compound & symmetry & functional & calculated E_g^dir [eV] \\
\hline
ilmenite-type ZnSiO3 & R-3 & HSE & 6.27 \\